First-principles data

Q: What does r²SCAN+rVV10 give for BiBaNa (space group P-62m)?
A: The ΔE_f is -0.97 eV/atom.

Task: estimate the r²SCAN+rVV10 result for Pd2BaRa7Te2 (space group P3m1) (spin-unpolarized).
Answer: ΔE_f -0.81 eV/atom

Q: What does r²SCAN+rVV10 give for bismuth orthoborate (space group R-3c)?
A: The ΔE_f is -2.01 eV/atom.

Q: What does DFT (r2SCAN) give for YMnFe4 (space group F-43m)?
A: The ΔE_f is 0.09 eV/atom.

Task: estimate the DFT (r2SCAN) result for Mo3Zr3SiC5 (space group P63mc).
Answer: ΔE_f -0.53 eV/atom

Task: estimate the DFT (r2SCAN) result for ZrCuSiAs-type MnLaAsO.
Answer: ΔE_f -2.20 eV/atom

Task: estimate the DFT (r2SCAN) result for lithiated spinel TiLiO2 (spin-unpolarized).
Answer: ΔE_f -2.83 eV/atom

Q: What does hybrid DFT (HSE06) give for LiZnGaO3 (space group P21)?
A: The ΔE_f is -1.91 eV/atom.

Task: estimate the DFT (r2SCAN) result for LaAl4Sb5 (space group P3m1).
Answer: ΔE_f -0.49 eV/atom

Q: What does r²SCAN+rVV10 give for Bi2Y9Te8 (space group R-3m)?
A: The ΔE_f is -1.48 eV/atom.

Task: estimate the r²SCANh result for LaPSe3 (space group P21/m).
Answer: ΔE_f -1.27 eV/atom

Task: estimate the DFT (r2SCAN) result for Al4Ag6BaGe2O12 (space group C2/m).
Answer: ΔE_f -2.06 eV/atom